Simulation summary

Formula; Space group; System; Theory; Lowest optical phonon frequency at Γ (imaginary shown as negative) [cm-1]
ordered Ta0.5Nb0.5; Cmmm, no. 65; +1.5% shear strain between [010] and [001]; GGA-PBEsol; 116.4
LaGa3; Pm-3m, no. 221; -; MACE-MPA-0 (machine-learned potential); 18.79
GaAlPSb; Pmm2; +2% biaxial strain in the (010) plane; r²SCAN; 85.57
orthorhombic ZnSb; Pbca; +2% uniaxial strain along [100]; GGA-PBEsol; 33.09
Na2Be2O3; P2_1/c, no. 14; +2.25% shear strain between [001] and [010]; r²SCAN; 97.88
ordered Cd0.75Zn0.25Se; Pm, no. 6; -; Stillinger-Weber (force field); 72.77
NiAl7; Cmmm, no. 65; -; EAM (force field); 78.33
HfO2; P42/nmc; +1.5% shear strain between [001] and [100]; PET-OMat-S (machine-learned potential); 54.26
1T-TaS2; P-3m1, no. 164; -; LDA; 232.2
GeSi3C3Sn; P3m1; -; GFN1-xTB (tight binding); 32.36
SbTaS4; P-6m2; -; LDA; 26.83
Ta4WNbC6; P3m1; -; PET-OMAD-S (machine-learned potential); 31.25